Calculated properties

Crystal  Space group  System  Functional  Remark  Result
cobalt monosilicide (CoSi)  P2_13  free-standing (100) slab, 0.22 nm thick,, slab of 4 atomic layers ending in Co/Si on each side, both truncated 0.87 Å above the next Co/Si plane, 300 K, current flow along the in-plane <100> axis of higher conductance  DFT-r2SCAN  not checked against measurements; the relaxation wasn't fully converged; magnetic here, unlike the bulk, perhaps spuriously; functionals differ widely on its moments  ballistic conductance per width 3.98 G₀/nm; ballistic conductance per cross-sectional area 1.41 ×10¹⁵ S/m²; ratio to the bulk's ballistic conductance per area 21.4; ratio to the bulk's conductivity (at the same constant relaxation time) 80.9; share of the ballistic conductance in the majority spin channel 52 %
gas-phase reaction TaMe2 → TaMe + Me  -  -  ωB97M(2)//PBE0-D3(BJ)  a ground state's spin is unsure  bond dissociation enthalpy at 298 K 306.6 kJ/mol
vitreous Al2O3  -  one H2 molecule, energetically preferred site in one glass model, centered 2.5 Å from the nearest atom of the unperturbed network, closest approach H–O at 2.28 Å  r²SCAN+rVV10  not checked against measurements; a learned potential made the glass  solution energy (from the free gas, negative if bound) 0.17 eV; zero-point correction to the solution energy 0.13 eV
bare W(110) surface  -  surface W atom (bonded to H and 10 W, and to Cl of the adsorbate; level with the adsorbate-free surface's top heavy atom) beside reacted HfCp2Cl2 (split into C10H9ClHf (on W), H (on W) and Cl (on W)), at a coverage of 0.88/nm²  r²SCAN+rVV10  other products may be lower  bond length W-H 1.98 Å; shortest bond length W-W 2.68 Å; longest bond length W-W 3.25 Å; bond length W-Cl (to the adsorbate) 2.52 Å
amorphous SiO2 film surface with an areal OH density of 4.1/nm²  -  MoOF4 adsorbed on a full inhibitor layer of acetic acid (bound by AcOH + OH* → C2H3O2* + H2O; 3.4 per nm²), less one molecule per cell,, surface cell area 1.45 nm²  HSE06-D3(BJ)//r²SCAN+rVV10  not checked against measurements; one patch of a glass that a learned potential made; the slab has a lower form  molecular adsorption energy (negative if bound) -0.99 eV
gaseous tBuCOOH  -  name: pivalic acid  binary-encounter-Bethe (BEB) theory on Hartree-Fock orbitals with an ωB97M-V threshold  -  peak total electron-impact ionization cross section 14.5 Å²
[Cu(H2O)6]²⁺ + SO3²⁻ = [Cu(SO3)(H2O)3] + 3 H2O (aqueous)  -  ligand, in any protonation state: sulfite  r²SCAN-D4/SMD//B3LYP-D4 with no outer waters  the same calculation in ωB97M-V/SMD missed its lab check; the method's mean absolute error on like measurements is 8.8 log units  log10 of the binding constant at 25 °C 23.6
Ge(001) surface with a 2×1 surface unit cell and Cl termination  -  reaction H2(g) + Cl* → H* + HCl(g) (exchange with a surface group; the two bonds swap partners) at a surface Ge atom, 2.56 nm² supercell  ωB97M-V//r²SCAN+rVV10 with a CCSD(T) cluster correction  not checked against measurements  adsorption energy before reaction (negative if bound) -0.04 eV; reaction energy (from the separated reactants to the separated products) 0.43 eV; reaction energy (from the separated reactants to the adsorbed products, before desorption) 0.29 eV; desorption energy of the gaseous product 0.13 eV
bare Mo(110)  -  reaction Ru(EtCp)2 → Ru(EtCp)* + EtCp* (Ru(EtCp)2 = bis(ethylcyclopentadienyl)ruthenium) at a full inhibitor layer of butanethiol (bound by BuSH → C4H9S* + ½ H2; 5.9 per nm²), less one molecule per cell,, 1.54 nm² cell, gas at 10 Pa  transition-state theory on optB88-vdW//r²SCAN+rVV10  not checked against measurements; a product has no bond to the surface, and might desorb; from a constrained structure, not a true saddle; the inhibitors move aside, over an unknown barrier; the top may be a constrained point on the way into the layer; with estimated vibrations  log10 of the net rate per site in s⁻¹, ignoring competing reactions (150 °C) -30.5; log10 of the net rate per site in s⁻¹, ignoring competing reactions (250 °C) -25.0; log10 of the net rate per site in s⁻¹, ignoring competing reactions (350 °C) -21.2
clean RuAl(110) surface  -  N atom (in C2H5N; bonded to 2 C, and to Al and Ru of the surface) of reacted Ta(NMe2)5 (split into C8H24N4Ta (on Al and Ru), C2H5N (on Al and Ru) and H (on Ru)), at a coverage of 1.00/nm²  r²SCAN ΔSCF on r²SCAN+rVV10 geometries  its lab check passed, but had no case like this; other products may be lower  core-level N 1s binding energy (from the Fermi level, calibrated to one measured line) 398.84 eV
iron (Fe)  Im-3m  tensile loading in the [100] direction, uniaxial stress state  DFT-PBEsol  -  shortest Fe-Fe distance (among the unstrained crystal's neighbours, at the highest stress) 2.48 Å; longest Fe-Fe distance (among the unstrained crystal's neighbours, at the highest stress) 3.31 Å
Si(110) with a single hydrogen atom chemisorbed on each first-layer silicon atom  -  etch step (*Si)(*SiH)2SiF + H2O(g) → (*SiH)2SiF(OH) + *SiH (H2O breaking the Si-Si back bond), cell area 1.25 nm²  HSE06-D3(BJ)//r²SCAN+rVV10  r2SCAN+rVV10 missed its lab check on barriers; a higher saddle may lie on the way  activation barrier (from the adsorbed state) 1.27 eV; transition-state energy (relative to the separated reactants) 1.06 eV; reverse barrier 1.46 eV
Co adatom on bare TiN(111), Ti-terminated  -  -  rev-vdW-DF2  the program warned about an electronic state; functionals disagree on its spin  distance to the nearest Ti atom (at its lowest site) 2.36 Å; height above the clean surface's outermost atom (at its lowest site) 1.71 Å; Bader charge (at its lowest site) -0.88 e; magnitude of its Hirshfeld spin moment (at its lowest site) 0.49 μB
W on Ta's site in amorphous Ta4N5  -  mean over sites  RPBE on r²SCAN geometries  not checked against measurements; a learned potential made the glass  substitution energy (against bulk W and bulk Ta) 1.61 eV
4H-silicon carbide  -  As incorporated on the Si sublattice (As(Si)), 4H structure, k site of the Si sublattice, defect charge +1, 1e20 defects per cm³, phonon-carrier scattering excluded  PBEsol (partly with r²SCAN force constants) + T-matrix and Boltzmann transport  the same calculation in r2SCAN missed its lab check on dopants that give free carriers  mean phonon-defect scattering rate from the mass change alone (2 THz) 0.26 ns⁻¹; mean phonon-defect scattering rate from the mass change alone (3 THz) 1.7 ns⁻¹; mean phonon-defect scattering rate from the mass change alone (4 THz) 8.1 ns⁻¹; mean phonon-defect scattering rate from the mass change alone (6 THz) 160 ns⁻¹; mean phonon-defect scattering rate from the mass change alone (8 THz) 88 ns⁻¹; mean phonon-defect scattering rate from the mass change alone (12 THz) 52 ns⁻¹
amorphous InGaZnO4  -  O atom (neighbours Zn at 2.02 Å (which has 3 O), Zn at 2.03 Å (4 O), In at 2.16 Å (6 O), In at 2.17 Å (6 O); 2.52 Å from the defect) at an O vacancy (charge 0; the missing O was bonded to 1 Ga and 2 Zn; nearest metals Ga at 1.5 Å, Zn at 1.5 Å, Zn at 2.2 Å, Ga at 3.2 Å and Ga at 3.6 Å)  r²SCAN with a full core hole  such values missed their lab check; a learned potential made the glass  shift of the onset of the O K-edge absorption (relative to the same atom without the defect) 0.08 eV; shift of the centroid of the O K-edge absorption (relative to the same atom without the defect) -0.22 eV
amorphous-phase In2O3  -  In atom (bonded to 6 O at 2.16 to 2.30 Å), quenched structure 1, no defects  DFT-r2SCAN  such values missed their lab check, which had only other elements; a learned potential made the glass  quadrupole coupling C_Q of ¹¹⁵In -126 MHz; field-gradient asymmetry η 0.71
wurtzite-type AlN with gallium substituted on 4.17% and lutetium on 4.17% of the cation sites  -  no applied stress, one SQS realization with cell contents Al44Ga2Lu2N48  r²SCAN+rVV10  this method missed its lab check  optical permittivity perpendicular to c 4.35; optical permittivity along c 4.53
asymmetric 61.9° grain boundary (1 -5 5)/(-7 -1 1) (Σ17) in L12 Al3Li  -  -  DFT-PBEsol  not checked against measurements; sensitive to the k-points  grain boundary energy 0.44 J/m²
HF-mediated splitting of the Hf–O bond in the HfF3-OSi(OH)3 cluster model of hafnium silicate in aqueous media  -  explicit solvation by 3 further H2O, 1 mol dm⁻³ etchant, mechanism in which the metal first coordinates the new ligand  ωB97M-V/C-PCM//B3LYP-D4  this method missed its lab check; in ωB97M-V/SMD it lies below a neighboring minimum, so is no barrier from that side; includes the metal's uptake of water; the metal may hold too few waters; forms with a further bridge, which can be much lower, were left out  Gibbs energy of the second transition state relative to the separated reactants (H transfer, 25 °C) -80.5 kJ/mol; Gibbs energy of the third transition state relative to the separated reactants (H transfer, 25 °C) -113.9 kJ/mol
surface reaction AlH2(CH3)_ads → AlH2_ads + CH3_ads at the Al/Ni-terminated (110) surface of NiAl  -  -  harmonic transition-state theory on rev-vdW-DF2  this method missed its lab check on barriers  log10 of the forward rate constant in s⁻¹ (200 °C) 3.8; log10 of the forward rate constant in s⁻¹ (300 °C) 5.3; log10 of the forward rate constant in s⁻¹ (400 °C) 6.3; log10 of the backward rate constant in s⁻¹ (300 °C, per site at unit coverages) 11.6; log10 of the reaction probability per collision from the gas (300 °C) 0.0
amorphous In-Ga-Zn oxide (In:Ga:Zn = 4:1:1)  -  In atom (bonded to 6 O; to 5 O without the defect; 3.80 Å from the defect) at an O vacancy (charge +2; the missing O was bonded to 2 In, 1 Ga and 1 Zn; nearest metals Ga at 2.3 Å, In at 2.3 Å, In at 2.5 Å, Zn at 2.7 Å and In at 3.6 Å)  LAK on r²SCAN geometries  such values missed their lab check, which had only other elements; a learned potential made the glass; includes a lasting rearrangement of the glass; the sign means little, as η is near 1  quadrupole coupling C_Q of ¹¹⁵In 136 MHz
Hf(NMe2)4 adsorbed on β-Si3N4(0001) with 6.0 NH2 and 6.0 NH per nm²  -  molecular adsorption, coverage 0.67 nm⁻²  HSE06-D3//r²SCAN+rVV10  not checked against measurements  adsorption energy (negative if bound) -0.95 eV
Si(GeH3)(OH)2-GeH3 + ClO⁻ reaction in aqueous solution (Si–Ge bond oxidation, SiGe cluster model)  -  reactants plus 3 explicit H2O, etchant conc. 1 M, multistep oxidative route  ωB97M-V/SMD//B3LYP-D4  this method missed its lab check; the change with temperature is unreliable; ωB97M-V's barriers for Ge and SiGe are far above those from measured etch rates  Gibbs energy barrier at 80 °C (largest rise from the reactants or any minimum reached first) 51.4 kJ/mol; log10 of the Eyring rate per bond in s⁻¹ (80 °C, 1 mol/L of etchant) 5.3